First-principles data

crystal  symmetry  case  method  remark  result  observed
LaCo₂Ge₂  I4/mmm  -  LDA  -  density of states within about 0.2 eV of the Fermi level 0.858 states/eV per atom  -
TiRuAs  P6̄2m  at 2 GPa  PBEsol  -  density of states within about 0.2 eV of the Fermi level 0.762 states/eV per atom  -
Sr2Zr2Ni3O8  I4/mmm  -  PBE  -  density of states within about 0.4 eV of the Fermi level 0.512 states/eV per atom  -
Cu₄In₃ScO₈  C2/m  -  MACE-MPA-0+D3(BJ) (machine-learned potential)  -  bulk modulus 123 GPa  -
WMoSe4  P-6m2  +2% biaxial strain in the (0001) plane  LDA  doubtful  electron effective mass 0.54 m_e  -
CuInF₄  Cmmm  -  r2SCAN  doubtful: it includes the strain energy of another functional's geometry  formation energy -2.15 eV/atom  -
ordered Na₀.₅Li₀.₅S  P6₃/mmc  biaxially strained by +1.5% in the (0001) plane  HSE06@PBE  -  computed band gap 2.09 eV  -
NbWTiVO₈  Cm  -  r2SCAN  -  magnetic moment 0.13 μB/atom  -
argutite (GeO₂)  -  applied [100]–[001] shear of +4.5%  GW (G0W0 from PBE)  -  computed band gap 3.04 eV  unstrained GeO2 (rutile, P42/mnm): band gap = 4.68 eV
FeCo₂Ni₃  P2/m  biaxially strained by +1.5% in the (001) plane  LDA  -  longest distance from Co to its first shell of neighbours 2.488 Å; strain normal to the (001) plane -0.837 %  -
VSnAs₂Cl₂  P2/m  at 2 GPa  HSEsol  -  largest spin moment on one atom 1.393 μB  -
NaAs  P4/mmm  -  PET-OMat-S (machine-learned potential)  -  formation energy -0.24 eV/atom  NaAs (P212121): formation enthalpy = -96.2 kJ/mol (single crystal, 298.15 K)
PbHgSe2  P3m1  -  rev-vdW-DF2  -  formation energy -0.25 eV/atom  -
ordered In₁.₅Al₀.₅O₃  R3  -  PBE  -  volume 12.0 Å³/atom  -
Ti2Fe4InAs  R-3m  -  PBE  -  volume 12.9 Å³/atom  -
Ba₂LaSbS₆  Fm3̄m  -  PBE  -  hole mass (harmonic mean over directions) 0.635 m_e  -